According to rev-vdW-DF2, N–Si bond cleavage in adsorbed SiN, leaving N* and Si*, on RhAl(110) with mixed Al/Rh termination (remark: this method missed its lab check; only an estimate, as no saddle converged) has a reaction barrier measured from the adsorbed reactant of 1.18 eV.
At the optB88-vdW//rev-vdW-DF2 level, the reaction Al(Me-amd)(CH3)* → Al(CH3)* + Me-amd* on Al/Sc-terminated Al3Sc(111) (Me-amd: N,N'-dimethylacetamidinate) (remark: the same calculation in rev-vdW-DF2 missed its lab check; DFT didn't follow the whole path) shows a reaction barrier measured from the adsorbed reactant of 0.37 eV.
According to rev-vdW-DF2, the reaction CH2NC(CH3)NC* → CHNC(CH3)NC* + H* on Ru(0001) (remark: this method missed its lab check) has a reaction barrier measured from the adsorbed reactant of 0.27 eV.
At the optB88-vdW//rev-vdW-DF2 level, C–O bond scission in CO* to give C* and O* on Rh(111) at a precoverage of 4.0 C/nm² (1.01 nm² surface supercell) (remark: the same calculation in rev-vdW-DF2 missed its lab check on clean surfaces' barriers; the layer rearranges into a higher form than its reference, and a lower one may exist) shows a reaction barrier measured from the adsorbed reactant of 3.38 eV, an Ea of the reverse step, with the products adsorbed apart as the reference of 1.62 eV, an ETS relative to the gas-phase reactant of 1.56 eV and a coverage-induced shift of the transition-state energy from its clean-surface value, both relative to the gas phase of 0.72 eV.
At the optB88-vdW//rev-vdW-DF2 level, the splitting of surface-bound BC into surface-bound B and C atoms on (101̄2)-oriented, Si-terminated TaSi₂ (remark: the same calculation in rev-vdW-DF2 missed its lab check) shows a reaction barrier measured from the adsorbed reactant of 1.56 eV.
At the RPBE//rev-vdW-DF2 level, Ta(NH₃)Br₅(ads) → Ta(NH₃)Br₄(ads) + Br(ads) on ε-TaN(101̄1) (N termination) (remark: the saddle is mainly another motion than the bond's breaking; the top lies below the separated reactants or products) shows a reaction barrier measured from the adsorbed reactant of -0.12 eV.
According to r²SCAN+rVV10//rev-vdW-DF2, the reaction Mo(CH2CHCH2)(Cp)* → Mo(CH2CHCH2)* + (Cp)* on Mo(110) (remark: the same calculation in rev-vdW-DF2 missed its lab check; close to its periodic image, so may depend on the cell's size; DFT didn't follow the whole path) has a reaction barrier measured from the adsorbed reactant of 1.00 eV.
At the r²SCAN+rVV10//rev-vdW-DF2 level, the reaction SiIOH* → OH* + SiI* on Si-terminated hexagonal MoSi2(10-11) (remark: the same calculation in rev-vdW-DF2 missed its lab check) shows a reaction barrier measured from the adsorbed reactant of 0.21 eV.
At the optB88-vdW//rev-vdW-DF2 level, loss of one H atom from adsorbed CH₄ to the surface, forming CH₃* and H*, on Si-terminated Mo₃Si(110) (remark: the same calculation in rev-vdW-DF2 missed its lab check; the barrier may be too low, as DFT didn't follow the whole path) shows a reaction barrier measured from the adsorbed reactant of 1.11 eV and an ETS relative to the gas-phase reactant of 0.93 eV.
According to RPBE//rev-vdW-DF2, loss of one H atom from adsorbed CH₃N to the surface, forming CH₂N* and H*, on Si-terminated NbSi₂(101̄2) (remark: the surface itself rearranges) has a reaction barrier measured from the adsorbed reactant of 1.07 eV.
According to optB88-vdW//rev-vdW-DF2, splitting of CH₃CH* into co-products CH₃* and CH* on the (111) face of nickel (remark: the same calculation in rev-vdW-DF2 missed its lab check) has a reaction barrier measured from the adsorbed reactant of 0.93 eV.
At the optB88-vdW//rev-vdW-DF2 level, CHCCHCC* dissociation to CCCHCC* + H* on the CoAl(110) surface exposing both Al and Co (remark: the same calculation in rev-vdW-DF2 missed its lab check) shows a reaction barrier measured from the adsorbed reactant of 1.06 eV.
At the r²SCAN+rVV10//rev-vdW-DF2 level, the carbon-depositing step CNH₂* → NH₂* + C* on mixed aluminum/iridium-terminated IrAl(110) (remark: the same calculation in rev-vdW-DF2 missed its lab check; the surface itself rearranges) shows a reaction barrier measured from the adsorbed reactant of 1.82 eV.
According to RPBE//rev-vdW-DF2, decomposition of surface-bound C₂H₆ to C₂H₅* and H* on Ru/Si-terminated CsCl-type RuSi (110) (remark: the reactant is unbound in this method, so this means little) has a reaction barrier measured from the adsorbed reactant of 1.27 eV.
According to RPBE//rev-vdW-DF2, the reaction Ti(N(CH3)2)2Cl* → Ti(N(CH3)2)2* + Cl* on N/Ti-terminated TiN(100) has a reaction barrier measured from the adsorbed reactant of 0.90 eV.
At the RPBE//rev-vdW-DF2 level, Al(N(CH₃)₂)2(C5H7O2)* → Al(N(CH₃)₂)2* + C5H7O2* on NiAl(110) (Al/Ni termination, C5H7O2 = acetylacetonate) (acac: acetylacetonate) (remark: the saddle has no imaginary mode on a rigid slab; the barrier may be too low, as DFT didn't follow the whole path; the saddle is mainly another motion than the bond's breaking) shows a reaction barrier measured from the adsorbed reactant of 1.32 eV and an ETS relative to the gas-phase reactant of 1.24 eV.
According to optB88-vdW//rev-vdW-DF2, the surface reaction SiH₃OCH(CH₂N(CH₃)₂)(CH₃)(ads) → SiH₂OCH(CH₂N(CH₃)₂)(CH₃)(ads) + H(ads) on Cu(111) (remark: the same calculation in rev-vdW-DF2 missed its lab check; it probably has a faster way to split; DFT didn't follow the whole path) has a reaction barrier measured from the adsorbed reactant of 0.02 eV and an ETS relative to the gas-phase reactant of -0.73 eV.
At the optB88-vdW//rev-vdW-DF2 level, the elementary step SiN* → N* + Si* on the Si-terminated CoSi₂(111) slab (remark: the same calculation in rev-vdW-DF2 missed its lab check; the surface itself rearranges) shows a reaction barrier measured from the adsorbed reactant of 1.28 eV.
According to r²SCAN+rVV10//rev-vdW-DF2, the reaction Ir(acac)(CO)2* → Ir(acac)(CO)* + CO* on Ir(111) precovered with 7.4 Si per nm² (1.61 nm² cell, acac: acetylacetonate) (remark: the same calculation in rev-vdW-DF2 missed its lab check on clean surfaces' barriers; only an estimate, as no saddle converged) has a reaction barrier measured from the adsorbed reactant of 0.67 eV, an ETS relative to the gas-phase reactant of -2.11 eV and a coverage-induced shift of the transition-state energy from its clean-surface value, both relative to the gas phase of 1.10 eV.
At the RPBE//rev-vdW-DF2 level, the surface reaction PtCl₂(CO)* → PtCl(CO)* + Cl* on the Si-terminated PtSi(011) surface (axes b < a < c) (remark: the saddle is mainly another motion than the bond's breaking; further bonds break past the saddle) shows a reaction barrier measured from the adsorbed reactant of 0.10 eV.
At the RPBE//rev-vdW-DF2 level, the surface reaction CCN(ads) → CN(ads) + C(ads) on Si-terminated IrSi(011) (lattice constants b < a < c) shows a reaction barrier measured from the adsorbed reactant of 1.61 eV.
According to rev-vdW-DF2, the elementary step SiI₃N(C(CH₃)(NCH₃))(CH₃)* → SiI₃* + Me-amd* over Ni-terminated δ-Ni₂Si(100) in the b < a < c setting (Me-amd: N,N'-dimethylacetamidinate) (remark: this method missed its lab check; a lower, chelated state may have been missed; the path may rise further; only an estimate, as no saddle converged; further bonds break past the saddle) has a reaction barrier measured from the adsorbed reactant of 0.10 eV.
At the optB88-vdW//rev-vdW-DF2 level, the reaction TiCpCl3* → TiCl3* + (Cp)* on Si-terminated C54-TiSi2(111) precovered with 8.8 Cl per nm² (1.36 nm² surface supercell) (remark: the same calculation in rev-vdW-DF2 missed its lab check on clean surfaces' barriers; the surface itself rearranges; the layer rearranges into a lower form than its reference; counts from the reactant's rearranged layer; the top may be too high, as its layer is in a higher form than the reactant's; the search may have missed a lower arrangement of the layer; may include a further rebuilding of the surface; a lower path may have been missed; only an estimate, as no saddle converged) shows a reaction barrier measured from the adsorbed reactant of 3.92 eV.
At the rev-vdW-DF2 level, loss of one H atom from adsorbed CH₃CH₂C to the surface, forming CH₃CHC* and H*, on Al-terminated Al₃Ta(110) (remark: this method missed its lab check) shows a reaction barrier measured from the adsorbed reactant of 1.08 eV.
According to rev-vdW-DF2, *CH₂CH → *CH₂C + *H on t-WSi₂(112) (tetragonal phase, Si-terminated) (remark: this method missed its lab check; the barrier may be too low, as DFT didn't follow the whole path) has a reaction barrier measured from the adsorbed reactant of 0.99 eV.
At the rev-vdW-DF2 level, the elementary step cyclo[CH(SiI)CHCHCHCH]_ads → Cp_ads + SiI_ads at the cobalt/silicon-terminated CoSi(100) surface (remark: this method missed its lab check) shows a reaction barrier measured from the adsorbed reactant of 0.87 eV.
At the RPBE//rev-vdW-DF2 level, splitting of Co(C₂H₅)Cl* into co-products CoCl* and C₂H₅* on the (0001) face of cobalt shows a reaction barrier measured from the adsorbed reactant of 0.56 eV.
At the RPBE//rev-vdW-DF2 level, loss of one Cl atom from adsorbed Al(C₂H₅)Cl to the surface, forming Al(C₂H₅)* and Cl*, on Al-terminated Al₃Ti(110) shows a reaction barrier measured from the adsorbed reactant of 0.18 eV.
At the r²SCAN+rVV10//rev-vdW-DF2 level, AlCl₂* → AlCl* + Cl* on W(110) (remark: the same calculation in rev-vdW-DF2 missed its lab check; a pose with a barely broken bond is lower) shows a reaction barrier measured from the adsorbed reactant of 0.05 eV.
At the rev-vdW-DF2 level, the reaction Cu(hfac)2* → Cu(hfac)* + hfac* on Al-terminated θ-CuAl2(001) precovered with 15.9 Al per nm² (1.83 nm² cell, hfac: hexafluoroacetylacetonate) (remark: this method missed its lab check on clean surfaces' barriers; it may split as it lands) shows a reaction barrier measured from the adsorbed reactant of 0.06 eV.
At the r²SCAN+rVV10//rev-vdW-DF2 level, CH₃CH₂C* → CH₃CHC* + H* on Pt(111) (remark: the same calculation in rev-vdW-DF2 missed its lab check) shows a reaction barrier measured from the adsorbed reactant of 0.87 eV.
According to r²SCAN+rVV10//rev-vdW-DF2, the reaction Al(CH3CH(CH2)CH3)Br2* → Al(CH3CH(CH2)CH3)Br* + Br* on Al-terminated γ-TiAl(110) (remark: the same calculation in rev-vdW-DF2 missed its lab check; the slab's lower magnetic state isn't used; the top lies below the separated reactants or products) has a reaction barrier measured from the adsorbed reactant of 0.13 eV and an ETS relative to the gas-phase reactant of -1.94 eV.